Computed values

HSE06 hybrid DFT gives phi-AgIn₂ (I4/mcm, #140) (-1.5% uniaxial strain parallel to [001]) a density of electronic states g(E) within roughly 0.2 eV on either side of the Fermi level of 0.312 states/eV per atom.
r2SCAN+rVV10 gives Co1 Sn2 (I4/mcm, #140) a density of electronic states g(E) within roughly 0.2 eV on either side of the Fermi level of 0.453 states/eV per atom.
mTASK gives Al1 Rh2 W1 (P4/mmm, #123) (biaxially strained by -2% in the (100) plane) a density of electronic states g(E) within roughly 0.2 eV on either side of the Fermi level of 0.242 states/eV per atom and an average band velocity magnitude at EF of 7.455 10⁵ m/s.
r2SCAN meta-GGA predicts that Ag1 Hf4 In3 (I4/mmm, #139) ((100)-plane biaxial strain: +3%, cell clamped out of plane) has a density of electronic states g(E) within roughly 0.2 eV on either side of the Fermi level of 0.729 states/eV per atom and a mean biaxial stress (tension positive) of 6.369 GPa.
DFT (PBEsol) gives BaYCu2Sn2 (P-3m1) (on the lattice of BaYCu2Pb2) a density of electronic states g(E) within roughly 0.2 eV on either side of the Fermi level of 0.456 states/eV per atom.
r2SCAN meta-GGA gives Sr2AgAl (P21/m) a density of electronic states g(E) within roughly 0.2 eV on either side of the Fermi level of 0.612 states/eV per atom, a G_VRH of 11.46 GPa, a VRH Young's modulus of 30.41 GPa, a Hill-averaged Poisson ratio of 0.327, a longitudinal wave speed cL in a polycrystal of 3.374 km/s and an isotropic aggregate VS of 1.712 km/s.
mBEEF predicts that Cu4 Ti1 (I4/m, #87) (biaxially strained by +3% in the (001) plane) has a density of electronic states g(E) within roughly 0.2 eV on either side of the Fermi level of 0.443 states/eV per atom.
r2SCAN meta-GGA gives B20 RhSn (3 GPa) a density of electronic states g(E) within roughly 0.2 eV on either side of the Fermi level of 0.264 states/eV per atom.